H-covered GaN(0001), neutral As atom on N's site, H on three top atoms in four, 1.05 nm² cell / HSE06-D3(BJ)//r2SCAN+rVV10 (remark: r2SCAN+rVV10 missed its lab check; includes a rearrangement of the surface) / segregation energy from the sixth to the fourth atomic layer, negative if favourable: -0.35 eV
indium on the hafnium site near the interface of a-HfO2 on a-In3GaZn2O8, 0.7 Å into the amorphous HfO2 from interface 2, at a site bonded to 8 O, Fermi level at the VBM of amorphous In3GaZn2O8, against tetragonal In and hcp Hf / HSE (remark: one site in one model; includes a wider rearrangement of the stack; a hybrid's energy for a metal is a doubtful reference; not checked against measurements) / defect formation energy in charge state +1: 6.81 eV
InF3(01-12), reaction In(OiPr)* + 2 F* → In vacancy + InF2(OiPr)(g) at a top In atom (originally bonded to 6 F), 1.17 nm² cell / ωB97M-V//r2SCAN+rVV10 (remark: not checked against measurements) / ΔE_des of the etch product: 5.18 eV
W/Os(0001) (single adatom, B step, triangular microfacet) / transition-state theory on PBEsol with r2SCAN+rVV10's prefactor (remark: the same calculation in r2SCAN+rVV10 missed its lab check on barriers) / rate constant k(25 °C) per path for terrace hops: 0.37 s⁻¹ / rate constant k(100 °C) per path for terrace hops: 140 s⁻¹ / rate constant k(250 °C) per path for terrace hops: 120000 s⁻¹ / rate constant k(400 °C) per path for terrace hops: 5.3e+06 s⁻¹
cubic CTa in Fm-3m, No. 225, iodine trapped by the tantalum vacancy, I next to 6 C, including the vacancy's formation, I taken from HI with release of H2, removed Ta referred to the pure element / RPBE on rescaled r2SCAN geometries (remark: not checked against measurements) / solution energy E_sol excluding zero-point energy: 10.08 eV / E_sol incl. r2SCAN ZPE: 10.11 eV
amorphous In-Zn oxide (In:Zn = 1:5), Zn atom (bonded to 3 O; to 4 O without the defect; 3.87 Å from the defect) at an O vacancy (charge +2; the missing O was bonded to 1 In and 3 Zn; nearest metals Zn at 2.0 Å, Zn at 2.2 Å, Zn at 2.5 Å, In at 2.6 Å and In at 3.3 Å) / r²SCAN (remark: not checked against measurements; a learned potential made the glass; without the cell's charged background, about 0.2 eV higher per unit of positive charge; with the core hole its sign may differ) / Zn 1s BE shift (initial state only) vs. mean Zn BE of the defect-free film: 0.79 eV / Zn 1s binding energy shift in the initial-state approximation, relative to the same atom without the defect: 0.51 eV
θ-TaN(0001), with a full layer of NH in the places of the next N, reaction N-TaCl4* + H → N-TaCl3* + HCl (ligand's removal by a hydrogen atom; following N-H* + TaCl5 → N-TaCl4* + HCl; the grafted Ta is bonded to one N of the surface), 0.89 nm² cell / RPBE//r2SCAN+rVV10 (remark: not checked against measurements; its electronic state is in doubt) / activation energy with respect to the adsorbed reactant: 0.08 eV / transition-state energy relative to the separated reactants: 0.16 eV
Al3Zr in I4/mmm, free-standing 0.71 nm thick (110) film, D023 structure, 5 atomic layers, both faces Al-terminated, 300 K, current along [1-1-1] / r²SCAN (remark: not checked against measurements) / ballistic conductance divided by width (G_b/W): 4.38 G₀/nm / G_ballistic/A: 0.480 ×10¹⁵ S/m² / ballistic conductance per area normalized to the bulk value: 1.53 / conductivity ratio σ/σ_bulk assuming equal, constant relaxation times: 1.29
the aqueous cleavage of the Si-O bond of Si(CH3)2(OH)-OH (a cluster model of a low-k organosilicate) by acid hydrolysis with H3O⁺, 3 further explicit waters, etchant at 1 mol/L, associative path / r2SCAN-D4/SMD//B3LYP-D4 (remark: this method missed its lab check; the change with temperature is unreliable; probably too high, as the hydronium must stay beside the bond) / log₁₀(k_TST/s⁻¹) per bond (80 °C, [etchant] = 1 M): 0.2 / log₁₀(k_TST/s⁻¹) per bond (160 °C, [etchant] = 1 M): 0.8
silicon on the hafnium site near the interface of a-HfO2 on a-InGaZn4O7, 2.5 Å into the amorphous HfO2 from interface 1, at a site bonded to 7 O / HISS (remark: one site in one model; a metastable level in HSE06; includes a wider rearrangement of the stack; not converged with the cell's size; the same calculation in HSE06 missed its lab check) / +1/0 trap level above the valence band edge of amorphous InGaZn4O7: 1.84 eV
indium gallium oxide (amorphous, 1 In per 5 Ga), O atom (bonded to 3 Ga; 2.48 Å from the defect) at an O vacancy (charge +2; the missing O was bonded to 3 Ga; nearest metals Ga at 1.7 Å, Ga at 2.1 Å, Ga at 2.2 Å, Ga at 2.5 Å and Ga at 3.3 Å) / r²SCAN (remark: not checked against measurements; a learned potential made the glass; without the cell's charged background, about 0.2 eV higher per unit of positive charge; with the core hole its sign may differ) / O 1s BE shift (initial state only) vs. mean O BE of the defect-free film: -0.23 eV / O 1s binding energy shift in the initial-state approximation, relative to the same atom without the defect: -0.10 eV
Ru35Zr65 as a non-crystalline solid, melt-quenched, atoms at rest / r2SCAN + Kubo-Greenwood on PBEsol geometries (remark: this method missed its lab check on glasses; not fully relaxed; a learned potential made the glass) / residual (temperature-independent) part of the resistivity: 152 μΩ-cm
anatase TiO2 in I41/amd, Cr on Ti's site, charge +2, spin 1, about Cs symmetry, nucleus: Cr with 6 O at 1.62 to 2.06 Å, part of the defect and with the most spin / HSE (remark: transition-metal guests' couplings missed their lab check; a lower, rearranged state exists; the ground state is unsure; the orbital term is left out, and may be large) / smallest-magnitude principal HFCC A_ii(⁵³Cr): 2.82 MHz / second-strongest principal component of the chromium-53 hyperfine interaction: 3.14 MHz / ⁵³Cr hyperfine tensor eigenvalue with the largest absolute value: 45.2 MHz / core-polarization contribution to the ⁵³Cr isotropic hyperfine constant: 30.8 MHz
β-Si3N4(0001) surface terminated with 6.0 NH2 and 6.0 NH per nm², band of the rock of NH2 bonded to Si (mixed with the motion of the slab's own bonds; 7 modes per cell) at the reacting site before the step N-H* + MoF6 → N-MoF5* + HF, 1.5 nm² cell / rev-vdW-DF2 (remark: not checked against measurements; other bonds also changed, which the equation doesn't show) / IR band intensity per simulation cell (electric field along the surface normal): 9.5 km/mol
tetragonal N5Ta4 in I4/m, No. 87, gold replacing tantalum / RPBE on r2SCAN geometries (remark: not checked against measurements) / heat of solution of gold (references: bulk Au and bulk Ta): 5.93 eV
NbSi2 in P6222, C migration by the interstitial mechanism, in the slowest direction, along [001] / r2SCAN+rVV10 + harmonic transition-state theory on rescaled r2SCAN geometries and vibrations (remark: not checked against measurements) / log₁₀ D (D in m²/s) at 100 °C: -22.7 / log₁₀ D (D in m²/s) at 400 °C: -15.5 / log₁₀ D (D in m²/s) at 800 °C: -12.1 / apparent activation energy of the diffusion coefficient at 400 °C: 1.21 eV / log10 D_0 (D_0 in m²/s, T = 400 °C): -6.5
gas-phase dissociative electron attachment e⁻ + Hf(NMe2)3(NSi2H6) → Hf(NMe2)2(NSi2H6)⁻ + NMe2 / B2GP-PLYP-D3(BJ)//ωB97X-D3(BJ) (remark: not checked against measurements) / thermochemical reaction threshold ΔE(0 K): 3.66 eV
amorphous In-Ga-Zn oxide (In:Ga:Zn = 3:2:1), O atom (bonded to 2 In, 1 Ga and 1 Zn; to 1 In, 1 Ga and 1 Zn without the defect; 3.47 Å from the defect) at interstitial H (charge +1; as a hydroxyl; nearest metals In at 2.5 Å, Zn at 2.5 Å, Zn at 2.8 Å, In at 2.9 Å and In at 3.0 Å) / HSE06 on r2SCAN geometries (remark: such values missed their lab check; a learned potential made the glass) / ¹⁷O C_Q: 3.27 MHz
additional F atom in a-Ta4N, in one cell, at the highest saddle of the easiest endless path, with nearby atoms Ta 1.99, Ta 2.02, Ta 2.07 Å away, without zero-point energy / r²SCAN (remark: not checked against measurements; a most stable site has a host atom moved to another place, and a lower one may have been missed; for H in metallic glasses such barriers are mostly above the measured ones; a learned potential made the glass) / diffusion activation energy: 2.15 eV
h-BN in P63/mmc, Mg on B's site next to O on N's site, at the measured lattice, charge -1, spin 1/2, about Cs symmetry, nucleus: N with 3 B at 1.43 to 1.48 Å, 1.48 Å from the atom with the most spin, mean of 2 alike / r2SCAN on HSE06 geometries (remark: in a test radical the isotropic part was over 25% off the all-electron value) / isotropic ¹⁴N hfcc: 12.9 MHz / ¹⁴N anisotropic hyperfine constant b (A∥ = a + 2b): 1.96 MHz
HfZrO4 in Cmmm, interstitial Au / r2SCAN with HSE06 band edges (remark: a lower state may be missing; spin-orbit coupling matters here, and is left out; less sure for a partly filled d or f shell; an unsure finite-size correction; the carriers may be the host's own; a charge may not be stable; the host's gap may be too narrow) / transition level (+5/+4) above E_v: 0.79 eV / transition level (+5/+4) below E_c: 4.51 eV
clean Ge(111)-2×2 with adatoms, reaction GeH3SiH3(g) → GeH2SiH3* + H* (dissociative adsorption; GeH2SiH3 goes to the Ge rest atom and H to the Ge adatom) at an adatom and the nearest rest atom (bare Ge and bare Ge), 1.66 nm² cell / HSE06-D3(BJ)//r2SCAN+rVV10 (remark: r2SCAN+rVV10 missed its lab check on barriers; a lower path may exist) / activation energy with respect to the adsorbed reactant: 0.69 eV / transition-state energy relative to the separated reactants: 0.13 eV / ΔE‡_rev: 1.64 eV / ΔE‡_overall, largest rise from any state to a subsequent one: 0.69 eV
silicon (100) surface in the 2×1 reconstruction with one hydrogen atom at each end of every dimer, etch step (*Si)2SiBr2 → the surface without it + SiBr2(g) (SiBr2 leaving; once the site has reacted with 1 HBr), 1.18 nm² cell / HSE06-D3(BJ)//r2SCAN+rVV10 (remark: its k-points omit Γ, so the gap may be too wide; the saddle covers only part of the step) / calculated E_g of the thin slab at the TS, surface states included: 1.06 eV
indium zinc oxide (amorphous, 1 In per 3 Zn), O atom (bonded to 4 Zn; 2.75 Å from the defect) at an O vacancy holding one H (charge -1; as H on metal; the missing O was bonded to 1 In and 3 Zn; nearest metals Zn at 1.3 Å, In at 2.0 Å, Zn at 2.1 Å, Zn at 2.3 Å and Zn at 3.1 Å) / r²SCAN (remark: such values missed their lab check; a learned potential made the glass; it may ionize in a larger cell; metals trap two of the electrons, and in HSE06 such forms are almost never as stable as charge +1) / ¹⁷O C_Q: 1.42 MHz / η_Q: 0.87
single Mo adatom on a single pseudomorphic layer of Co on Rh(111) / transition-state theory on r2SCAN+rVV10 with PBEsol's prefactor (remark: not checked against measurements; a lower route may have been missed; the adatom is metastable, as it's lower once it enters or rearranges the surface; it's partly embedded in the top layer; the added element's arrangement is assumed) / adatom hop rate per path along the easy diffusion direction at 25 °C: 0.23 s⁻¹ / adatom hop rate per path along the easy diffusion direction at 100 °C: 100 s⁻¹ / adatom hop rate per path along the easy diffusion direction at 250 °C: 110000 s⁻¹ / adatom hop rate per path along the easy diffusion direction at 400 °C: 5e+06 s⁻¹
cubic Al in Fm-3m, No. 225, interstitial bromine (Br_i) diffusion, at the highest saddle for diffusion in three dimensions, Br next to 8 Al, host Al displaced off the lattice sites / r²SCAN / minimum Br-Al distance: 2.33 Å / off-centre distance of bromine from the closest ideal aluminum site (vacated): 1.36 Å / Br jump distance: 1.99 Å
4H-SiC in P63mc, Al on Si's site next to a vacancy of C, on the hexagonal site of Si and the quasi-cubic site of C, net spin 0 μB at charge -1 and 1 μB at charge -2, in a metastable form at charge -1 / HSE (remark: the spin is unsure; a lower electronic state was found; such energies were too low in their lab check) / vertical excitation energy from the defect level to the CBM, initial charge state -2: 0.66 eV / E_em^vert (h⁺ capture, initial q = -2): 2.48 eV
B on C's site with added H near the interface of SiO2 on the polar faces of 4H-SiC, 3.8 Å into the 4H-SiC from interface 1, the Si face, (0001), of 4H-SiC against SiO2 / HSE (remark: one site in one model; a metastable level; the passivant doesn't stay bonded at the defect; this method missed its lab check) / trap energy E_T − E_V for the -1/-2 transition, with E_V of 4H-SiC: 2.27 eV
W(110) surface, bare before 14.2 O per nm² were added, one impact of a neutral 15 eV Ar atom, incident along the normal, aimed at a point 0.1 Å from the highest atom, which is O, on a line that passes 0.11 Å from O 1.2 Å above the top and 1.60 Å from W at the top, slab at 0 K, at the moment of the greatest force on the projectile / r2SCAN molecular dynamics (remark: one trajectory, not a mean) / F_net on the projectile: 17.8 eV/Å / nearest-neighbour projectile–O separation d_NN: 1.70 Å / height of the topmost host atom minus that of the projectile: -2.48 Å / instantaneous projectile kinetic energy: 4.24 eV
F-doped silicon oxide (SiOF) with 7 at.% F (amorphous Si36F8O68 model), reaction Si-F + H2S → Si-SH + HF of one molecule with one Si-F bond, at one 1.58 Å bond picked for a low transition state and for a low product, with the attacked Si bonded to 1 F and 3 O, and the leaving F to 1 Si / rev-vdW-DF2 on r2SCAN+rVV10 geometries (remark: the same calculation in r2SCAN+rVV10 missed its lab check on reaction energies; the glass is a bond-switching model) / ΔE_rxn (vs. free molecule + empty glass, by-product removed to the gas phase, negative = favourable): 0.66 eV
tellurobismuthite (Bi2Te3), hafnium replacing bismuth, with the pure elements as reservoirs / rev-vdW-DF2 with HSE06 band edges (remark: not checked against measurements) / midgap formation energy: -1.28 eV / most stable charge state with the Fermi level at midgap: 1 e
2H-AlN, magnesium–vacancy complex (Mg_Al–Vac_Al), net spin 2 μB at charge +2 and 1 μB at charge +1, in a metastable form at charge +1 / DD-r2SCAN (remark: the same atoms are lower as another defect; one charge is never the lowest (negative U); such values missed their lab check) / vertical transition energy for radiative electron capture, initial charge state +2: 4.40 eV / vertical excitation energy from the defect level to the CBM, initial charge state +1: 6.08 eV / E_em^vert (h⁺ capture, initial q = +1): 0.56 eV / vertical valence-band-to-defect transition energy, initial charge +2: 2.25 eV